PET-OMat-S (machine-learned potential) run on orthorhombic Sr4Pd3Sn (Pmm2) finished: formation energy = -0.59 eV/atom
DFT (LDA) run on orthorhombic CsMg2Cd2As3 (Pmmm) finished: computed band gap = 0.54 eV
MACE-MPA-0 (machine-learned potential) run on Ta5WCr4 (P4/mmm) finished: lowest optical phonon at the zone centre (negative if imaginary) = 43.97 cm⁻¹
DFT-PBEsol run on orthorhombic TaCoNi2 (Amm2) finished: reflectance at 589 nm = 61.72 %, extinction coefficient at 589 nm = 4.078, refractive index at 193 nm = 1.177
DFT-PBEsol run on monoclinic Mg4HgPbSe4Te2 (Cm) finished: hole mass (harmonic mean over directions) = 0.938 m_e
DFT-r2SCAN run on tetragonal CrPd3 (I4/mmm) finished: density of states within about 0.2 eV of the Fermi level = 1.244 states/eV per atom, spin polarisation near the Fermi level = 67.60 %, largest spin moment on one atom = 3.520 μB
DFT-r2SCAN run on rhombohedral Ge7S2SeTe4 (R3m), biaxial ε∥ = +1.6%, (0001) plane finished: hole mass (harmonic mean over directions) = 0.375 m_e, energy relative to the unstrained cell = 3.597 meV/atom, mean in-plane stress, positive in tension = 1.460 GPa
rev-vdW-DF2 run on tetragonal tin(II) oxide (I4/m) finished: hole mass (harmonic mean over directions) = 1.009 m_e